r²SCAN+rVV10 run on short-circuited metal-insulator-metal stack of W(110), tetragonal P42/nmc Hf0.5Zr0.5O2(100) and W(110), 8 cation planes thick, ordered alloy, clamped to the polar phase's lattice, pseudocubic indices, fourfold axis in the plane along the polar phase's long axis, bcc W strained to fit the film, abrupt single-domain model, at the wider of its two interfaces (remark: not checked against measurements) finished: areal density of contacts from the film's Hf to the electrode's W = 15.1 per nm², shortest length of contacts from the film's Hf to the electrode's W = 2.96 Å, mean length of contacts from the film's Hf to the electrode's W = 3.42 Å